r2SCAN run on Nb₈MgC₆As₄ (space group P2/m, #10) finished: incompressibility = 145 GPa
r²SCAN+D4 run on LiBiO₄H₂ (space group P2₁/c, #14) finished: G = 55 GPa, modulus of elasticity = 136 GPa
r2SCAN run on Bi₇BePd₁₆ (space group P1̄, #2) finished: mean atomic volume = 18.1 A^3/atom
r2SCAN run on Rh₇Ta₄Hf₂Sb₇ (space group P1, #1), (110) face (remark: may be polar) finished: specific surface energy = 1.81 J/m2